r2SCAN+rVV10 predicts that 3R-AgCoO<sub>2</sub> has a mass density of 7.67 g/cm³, an E<sub>hull</sub> (compound itself excluded from the hull) of -106 meV per atom and an E<sub>coh</sub> per atom of 4.50 eV/atom.

DFT-r2SCAN predicts that Ca₂SmNi₂ in C2/m has a mass density of 4.54 g/cm³, an E<sub>hull</sub> (compound itself excluded from the hull) of 38 meV per atom and a DOS at E<sub>F</sub> of 0.60 per eV per atom.